First-principles data

We ran DFT-PBEsol on neutral V_Si (11-fold site) in monoclinic Zr2Pt3Si4 (zirconium platinum silicide) (space group No. 14) (36-atom host supercell) and found that its average DOS within approximately ±0.4 eV of the Fermi level is 0.412 states/eV per atom. We ran DFT-HSE06 on the tetragonal intermetallic Mg4CuZn(100) surface (space group No. 97) (9.8-Å-thick slab) (remark: doubtful) and found that its average DOS within approximately ±0.2 eV of the Fermi level is 0.420 states/eV per atom. When triclinic Ga3In3PAs5 (space group No. 1) is calculated with DFT-r2SCAN, the hole effective mass mh* harmonically averaged over directions is 0.090 mₑ and the mixing energy relative to Ga6PAs5 and In6PAs5 in the Cm structure is 22.25 meV atom⁻¹. When neutral U_Na in β2-UNa2F6 (relative to the pure elements, supercell of 27 atoms) is calculated with DFT-HSE06 (remark: doubtful: it includes the strain energy of another functional's geometry), the defect formation enthalpy ΔHf is -0.7 eV. When neutral V_I in tetragonal Bi2LaO4I (space group No. 123) (relative to the pure elements, supercell of 32 atoms) is calculated with DFT-r2SCAN, the defect formation enthalpy ΔHf is 2.5 eV. When Bi substituting for Mn in MnCl2Br2 (space group P-1) (1 in 6) is calculated with evGW0@r²SCAN (remark: doubtful), the calculated widest band gap in the vicinity of the Fermi level is 1.407 eV and the calculated energy of the lowest unoccupied state relative to the highest occupied state is 1.407 eV. We ran DFT-HSE06 on the tetragonal intermetallic Ni4Au3(100) surface (space group No. 139) (5.5-Å-thick slab) (remark: doubtful: it includes the strain energy of another functional's geometry) and found that its specific surface energy is 0.9 J m-2. When the γ-manganese dioxide(001) surface (space group No. 12) (19.6-Å-thick slab) is calculated with MS0 (remark: not the ground state), the ionization potential (IP) is 7.5 eV. We ran BLYP on hexagonal intermetallic TiHfZr7 (space group No. 187) and found that its average DOS within approximately ±0.4 eV of the Fermi level is 1.136 states/eV per atom. When tetragonal intermetallic Zr4GaCo (space group No. 97) is calculated with DFT-r2SCAN, the θD from elastic constants is 260.5 K. When the hexagonal ordered PdIn0.5Ga0.5(10-10) surface (space group No. 194) (10.8-Å-thick slab) is calculated with optPBE-vdW (remark: doubtful: it includes the strain energy of another functional's geometry), the specific surface energy is 1.4 J m-2. We ran optPBE-vdW on the (100) surface of tetragonal RbLi2F3 (rubidium lithium fluoride) (space group No. 139) (9.6-Å-thick slab) and found that its CBM depth below vacuum is 1.7 eV. When Se_S in a sheet of YSI (site fraction 1/12) is calculated with HSEsol, the calculated widest band gap in the vicinity of the Fermi level is 3.685 eV and the calculated energy of the lowest unoccupied state relative to the highest occupied state is 3.685 eV. We ran HSE12 on S_Te (4-fold site) in orthorhombic Sc3Te4 (scandium telluride) (space group No. 55) (site fraction 1/16) and found that its average DOS within approximately ±0.4 eV of the Fermi level is 0.235 states/eV per atom. When the (100) surface of Ta6Ru5Rh (space group C2/m) (12.5 Å film) is calculated with DFT-HSE06 (remark: doubtful: it includes the strain energy of another functional's geometry), the specific surface energy is 3.2 J m-2. When Mg_Zn in chalcopyrite zinc tin arsenide (site fraction 1/8) is calculated with DFT-HSE06, the energy of substitution is -0.4 eV. When the (010) surface of monoclinic Ba2MgAl2As4 (barium magnesium aluminum arsenide) (space group No. 12) (8.1-Å-thick slab) is calculated with MACE-MPA-0 (machine-learned potential), the specific surface energy is 0.7 J m-2. When Zn_Pd in cubic intermetallic ErPdCu4 (space group No. 216) (site fraction 1/4) is calculated with DFT-PBEsol (remark: doubtful: the cells may be in different spin or electronic states, so their differences needn't come from the stated change), the average DOS within approximately ±0.4 eV of the Fermi level is 1.116 states/eV per atom, the spin polarisation near the Fermi level is -58.78 %, the net spin magnetic moment per cell is 10.87 μ_B and the maximum site-projected spin moment is 2.640 μ_B. When the tetragonal intermetallic NbNi2Al5(100) surface (space group No. 139) (5.9-Å-thick slab) is calculated with HISS, the workfunction is 4.6 eV. We ran PET-OMat-S (machine-learned potential) on orthorhombic MgSc2SnSi (magnesium scandium tin silicide) (space group No. 26) and found that its vt (polycrystal) is 3.329 km/s and its θD from elastic constants is 398.0 K. When orthorhombic W8Ge2GaSi13 (space group No. 44) (distant pair) is calculated with DFT-PBEsol, the average DOS within approximately ±0.4 eV of the Fermi level is 0.203 states/eV per atom. We ran TM on vanadium at the Sn position (site 2 of 2) in trigonal HfNbSn2S8 (hafnium niobium tin sulfide) (space group No. 156) (site fraction 1/6) (remark: doubtful) and found that its spin polarisation near the Fermi level is -24.38 % and its net spin magnetic moment per cell is 0.799 μ_B. We ran DFT-HSE06 on the tetragonal intermetallic VPd(100) surface (space group No. 129) (13.8-Å-thick slab) (remark: doubtful: a missing or small moment may come from starting with too little spin, or none) and found that its workfunction is 4.0 eV. When the monoclinic ordered Mg0.2Cd0.8Se(010) surface (space group No. 8) (6.4-Å-thick slab) is calculated with DFT-PBEsol, the specific surface energy is 0.4 J m-2. When the (11-20) surface of BeZn2SeTe2 (space group P3m1) (6.1 Å film) is calculated with BEEF-vdW, the ionization potential (IP) is 5.8 eV. We ran r²SCAN+SOC on the rhombohedral intermetallic Ba4Zn2In(10-11) surface (space group No. 166) (14.6-Å-thick slab) and found that its average DOS within approximately ±0.2 eV of the Fermi level is 0.916 states/eV per atom. We ran SevenNet-l3i5 (machine-learned potential) on hexagonal Mo3Ti3Ge2Si (space group No. 189) and found that its C44 is 69.19 GPa, its Poisson's ratio (Voigt–Reuss–Hill average) is 0.359, its longitudinal sound speed in the polycrystalline material is 6.222 km/s, its vt (polycrystal) is 2.918 km/s and its θD from elastic constants is 392.3 K. We ran DFT (LDA) on Br substituting for Se in pyrite-type MgSe2 (space group Pa-3) (1 in 16) (remark: doubtful) and found that its calculated widest band gap in the vicinity of the Fermi level is 0.894 eV. When orthorhombic LaRhNiP2 (lanthanum rhodium nickel phosphide) (space group No. 67) is calculated with PBEsol+DMFT, the largest long-lived d-shell local moment in the paramagnetic state is 0.125 μ_B and the max. d-shell μ_inst is 1.233 μ_B. When the tetragonal intermetallic MgNb2Ir3(101) surface (space group No. 123) (11.3-Å-thick slab) is calculated with DFT-HSE06, the workfunction is 4.1 eV. When neutral V_La in cubic BaLaAl2O6 (barium lanthanum aluminum oxide) (space group No. 225) (relative to the pure elements, supercell of 40 atoms) is calculated with DFT-PBEsol, the defect formation enthalpy ΔHf is 12.3 eV. We ran DFT-HSE06 on the orthorhombic AlGaNP(110) surface (space group No. 26) (12.1-Å-thick slab) and found that its mean NN distance is 1.988 Å, its slab thickness d between the centres of the outermost atoms is 10.96 Å and its minimum interatomic distance is 1.765 Å.